Simulation summary

hexagonal wurtzite Al0.75Sc0.25N with a cation-site Si fraction of 4.17% and an anion-site C fraction of 4.17%, σ = 0, single SQS configuration, Al34Sc12Si2C2N46
functional: r²SCAN+rVV10
Bader charge of Si (average): 3.06 e